Crystal & Symmetry & Case & Theory & Remark & Result \\
\hline
Mo₂Rh₃ & I4/mmm, No. 139 & on the lattice of Hf2Rh3 & PBEsol & - & mean nearest-neighbor separation 2.673 Å; mean distance d_avg of the 14 nearest atoms from the Mo site 2.945 Å \\
ScInSi₂ & P-3m1, No. 164 & on the lattice of ScAlSi2 & r2SCAN & - & mean nearest-neighbor separation 2.543 Å; mean distance d_avg of the 4 nearest atoms from the In site 2.645 Å \\
FePdS₂ & P-6m2, No. 187 & on the lattice of VPdS2 & r2SCAN & - & mean nearest-neighbor separation 2.307 Å; mean distance d_avg of the 6 nearest atoms from the Fe site 2.317 Å \\
anti-ThCr2Si2-type Gd₂BiO₂ & - & +2% biaxial strain in the (001) plane, other dimensions held & PBEsol & - & mean nearest-neighbor separation 2.529 Å; minimum first-shell distance around O 2.262 Å; d_max from O to its first coordination shell 2.262 Å \\
V₂MoSe₄Te₂ & P3m1, No. 156 & on the lattice of Ta2MoSe4Te2 & r2SCAN+rVV10 & - & mean nearest-neighbor separation 2.594 Å; mean distance d_avg of the 6 nearest atoms from the V site 2.535 Å \\
TiTa₄Re₅ & P4/mmm, No. 123 & on the lattice of TiTa4Mn5 & r2SCAN & - & mean nearest-neighbor separation 2.616 Å; mean distance d_avg of the 8 nearest atoms from the Re site 2.624 Å \\
SrFeN2 & Cmce & +2.25% biaxial strain in the (100) plane, other dimensions held & r2SCAN & - & mean nearest-neighbor separation 1.970 Å; minimum first-shell distance around Fe 1.738 Å; d_max from Fe to its first coordination shell 1.897 Å \\
GeSiCSn & I2₁2₁2₁, No. 24 & +2% uniaxial strain along [010], other dimensions held & HSE06 & - & mean nearest-neighbor separation 2.144 Å; minimum first-shell distance around C 1.939 Å; d_max from C to its first coordination shell 1.939 Å \\
MnFe₈Pd₂Ni & Pmm2, No. 25 & +2.4% uniaxial strain along [001], other dimensions held & PBEsol & doubtful & mean nearest-neighbor separation 2.505 Å; minimum first-shell distance around Pd 2.541 Å; d_max from Pd to its first coordination shell 2.647 Å \\
TaTi₂C & Cmmm, No. 65 & on the lattice of HfTi2C & r2SCAN & - & mean nearest-neighbor separation 2.150 Å; mean distance d_avg of the 2 nearest atoms from the Ta site 2.303 Å \\
Au₂InSb₂ & P6₃/mmc, No. 194 & on the lattice of Au2InBi2 & r2SCAN & - & mean nearest-neighbor separation 2.915 Å; mean distance d_avg of the 4 nearest atoms from the Sb site 2.910 Å \\
YBiO₄ & I4₁/amd, No. 141 & -2.4% biaxial strain in the (001) plane, other dimensions held & r2SCAN & - & mean nearest-neighbor separation 2.023 Å; minimum first-shell distance around O 1.980 Å; d_max from O to its first coordination shell 1.980 Å \\
Cr₃Ru₅ & Cmmm, No. 65 & on the lattice of Cr3Ni5 & PBEsol & - & mean nearest-neighbor separation 2.437 Å; mean distance d_avg of the 12 nearest atoms from the Ru site 2.483 Å \\
BaRu₂SiP & I4mm, No. 107 & -3% uniaxial strain along [001], other dimensions held & r2SCAN & - & mean nearest-neighbor separation 2.538 Å; minimum first-shell distance around Ru 2.308 Å; d_max from Ru to its first coordination shell 2.342 Å \\
Cu₄Ag₃In₃Sn₂ & R3m, No. 160 & on the lattice of Au4Ag3In3Sn2 & PBEsol & - & mean nearest-neighbor separation 2.684 Å; mean distance d_avg of the 8 nearest atoms from the Cu site 2.811 Å \\
VNbO₄ & P2₁/m, No. 11 & +6.75% shear strain between [001] and [100] & PBEsol & - & mean nearest-neighbor separation 1.858 Å; minimum first-shell distance around Nb 1.810 Å; d_max from Nb to its first coordination shell 2.080 Å \\
Ru₂FeAl & Fm-3m, No. 225 & +1.6% biaxial strain in the (110) plane, other dimensions held & PBEsol & not the ground state & mean nearest-neighbor separation 2.567 Å; minimum first-shell distance around Al 2.569 Å; d_max from Al to its first coordination shell 2.593 Å \\
MnRuSi₂ & P2₁, No. 4 & on the lattice of MnFeSi2 & r2SCAN & - & mean nearest-neighbor separation 2.284 Å; mean distance d_avg of the 13 nearest atoms from the Ru site 2.582 Å \\
AuAgPd₂In₂ & P3m1, No. 156 & +3% biaxial strain in the (0001) plane, other dimensions held & r2SCAN & - & mean nearest-neighbor separation 2.832 Å; minimum first-shell distance around Pd 2.817 Å; d_max from Pd to its first coordination shell 3.443 Å \\
Mn₂IrIn & F-43m, No. 216 & on the lattice of Mn2CoIn & PBEsol & - & mean nearest-neighbor separation 2.582 Å; mean distance d_avg of the 8 nearest atoms from the Ir site 2.582 Å \\
Fe₅PtCoNi₃ & P4mm, No. 99 & +1.6% biaxial strain in the (001) plane, other dimensions held & PBEsol & - & mean nearest-neighbor separation 2.500 Å; minimum first-shell distance around Fe 2.449 Å; d_max from Fe to its first coordination shell 2.678 Å \\
GaAl₃P₂As₂ & Amm2, No. 38 & -2.4% biaxial strain in the (010) plane, other dimensions held & HSE06 & - & mean nearest-neighbor separation 2.360 Å; minimum first-shell distance around Ga 2.346 Å; d_max from Ga to its first coordination shell 2.414 Å \\
Mn2RuGa & P4/mmm & on the lattice of Mn2FeGa & PBEsol & - & mean nearest-neighbor separation 2.486 Å; mean distance d_avg of the 12 nearest atoms from the Ru site 2.556 Å \\
LaSO & Cmce, No. 64 & -3.6% biaxial strain in the (010) plane, other dimensions held & r2SCAN & - & mean nearest-neighbor separation 2.253 Å; minimum first-shell distance around S 2.068 Å; d_max from S to its first coordination shell 2.068 Å \\
Cd2InSbO6 & R3 & on the lattice of Mg2InSbO6 & r2SCAN & - & mean nearest-neighbor separation 1.977 Å; mean distance d_avg of the 6 nearest atoms from the Cd site 2.284 Å \\
A15 V₃Pd & Pm-3n, No. 223 & +2.4% shear strain between [110] and [001] & r2SCAN & - & mean nearest-neighbor separation 2.458 Å; minimum first-shell distance around V 2.391 Å; d_max from V to its first coordination shell 2.971 Å \\
Y₃Co₇Cu₂ & R-3m, No. 166 & on the lattice of Y3Co7Pt2 & r2SCAN & - & mean nearest-neighbor separation 2.616 Å; mean distance d_avg of the 12 nearest atoms from the Cu site 2.725 Å \\
Na₃PuO₄ & Fmmm, No. 69 & +3.6% biaxial strain in the (001) plane, other dimensions held & PBEsol & - & mean nearest-neighbor separation 2.220 Å; minimum first-shell distance around Na 2.402 Å \\
CuPS₂ & R3m, No. 160 & on the lattice of CuAsS2 & PBEsol & - & mean nearest-neighbor separation 2.193 Å; mean distance d_avg of the 4 nearest atoms from the P site 2.343 Å \\
Hf2CoAl4 & Cm & on the lattice of Ti2CoAl4 & r2SCAN & - & mean nearest-neighbor separation 2.542 Å \\
BaTiSb₂ & Cmcm, No. 63 & on the lattice of BaTiBi2 & r2SCAN & - & mean nearest-neighbor separation 2.934 Å; mean first-shell distance ⟨R⟩ for the Sb site 2.777 Å \\
Ti₂TaVN₂ & P4mm, No. 99 & -1.5% biaxial strain in the (100) plane, other dimensions held & r2SCAN & - & mean nearest-neighbor separation 1.992 Å; minimum first-shell distance around Ta 2.073 Å; d_max from Ta to its first coordination shell 2.073 Å \\